Simulation summary

compound; theory; remark; 0 K thermochemical limit for the reaction [eV]
gas-phase dipolar dissociation e⁻ + Mo(CO)₃ → Mo(CO)₂⁻ + CO⁺ + e⁻; r2SCAN-D4//ωB97X-D3(BJ); not checked against measurements; 15.25